Simulation summary

With HSE06, we obtain for the (010) Ag2 Ge1 S4 Sr1 surface (Pmn21, No. 31) (film thickness 13.0 Å) a surface energy of 0.16 J m⁻². Calculations on La1 Mo1 N2 (P4/mmm, No. 123) with r2SCAN yield a bulk modulus B of 191 GPa.